Calculations on the Ni(001)/P4mm-PbZr0.5Ti0.5O3(001)/Ni(001) junction in short circuit (16 cation planes thick, ending in (Zr,Ti)O2 below and PbO above, ordered alloy, fcc Ni strained to fit the film, single domain, polarized away from the top interface) with HSE06 band edges on the r2SCAN+rVV10 line-up (remark: this method missed its lab check; an interface reacted; carriers spilled into the film in r2SCAN+rVV10, so barriers and fields reflect a pinned band edge, not the interface) yield an electron barrier (interface that the polarization points away from) of 1.32 eV, an electron barrier (interface that the polarization points toward) of 0.04 eV, a hole barrier (interface that the polarization points away from) of 2.22 eV and a hole barrier (interface that the polarization points toward) of 3.50 eV.
Calculations on a wurtzite Zn0.67Mg0.33O(0001) film sandwiched between Al-terminated RhAl(001) electrodes under short-circuit conditions (8 cation planes thick, ordered alloy with zigzag chains of the rarer cation, CsCl-type RhAl strained to fit the film, single domain) with PBEsol on r2SCAN+rVV10 geometries (remark: the same calculation in HSE06 missed its lab check; the electrode is strained by up to 5.8%; an interface reacted; a band edge is near the Fermi level in r2SCAN+rVV10, so carriers may spill into the film) yield an electron barrier (interface that the polarization points away from) of -0.90 eV, an electron barrier (interface that the polarization points toward) of -0.38 eV, a hole barrier (interface that the polarization points away from) of 2.51 eV and a hole barrier (interface that the polarization points toward) of 1.99 eV.
Calculations on the Rh(001)/P4mm-PbTiO3(001)/Rh(001) junction in short circuit (film of 16 cation layers, bottom termination TiO2, top termination PbO, face-centred cubic Rh electrodes matched to the film lattice, ideal abrupt interfaces, single-domain, P directed toward the bottom interface) with PBEsol with a finer k-mesh on r2SCAN+rVV10 geometries (remark: the same calculation in HSE06 missed its lab check; carriers spilled into the film in r2SCAN+rVV10, so barriers and fields reflect a pinned band edge, not the interface) yield an electron barrier (interface that the polarization points away from) of 0.77 eV, an electron barrier (interface that the polarization points toward) of -0.31 eV, a hole barrier (interface that the polarization points away from) of 0.86 eV and a hole barrier (interface that the polarization points toward) of 1.94 eV.
Calculations on polar o-phase (Pca21) Hf0.5Zr0.5O2(001) with RuAl(110) top and bottom contacts shorted together (8 cation planes thick, ordered alloy, CsCl-type RuAl strained to fit the film, abrupt single-domain model, polarization counted from cubic fluorite, with 1/2 O added and 1/2 H added for each outermost cation at its top interface, polarized toward the top interface) with PBEsol with a finer k-mesh on r2SCAN+rVV10 geometries (remark: the same calculation in HSE06 missed its lab check) yield an electron barrier (interface that the polarization points away from) of 1.40 eV, an electron barrier (interface that the polarization points toward) of 1.63 eV, a hole barrier (interface that the polarization points away from) of 2.64 eV and a hole barrier (interface that the polarization points toward) of 2.41 eV.